ωB97M-V/SMD//B3LYP-D4 with no outer waters predicts that [TaF(OH)<sub>4</sub>(H<sub>2</sub>O)] in aqueous solution (octahedral, singlet) has an IAO net charge q(Ta) of 2.03 e, a F ligand charge (IAO) of -0.58 e, an average OH ligand charge (IAO) of -0.41 e, a net IAO charge on the coordinated water molecule of 0.19 e and an IAO charge on the most positive H of 0.442 e.
ωB97M-V//r²SCAN+rVV10 predicts that MoO<sub>2</sub>Cl<sub>2</sub> adsorbed on diamond(100)-(2×1) with one H on each dimer atom (coverage 0.99 per nm², intact) (remark: not checked against measurements) has an E<sub>ads</sub> (negative for stable adsorption) of -0.44 eV.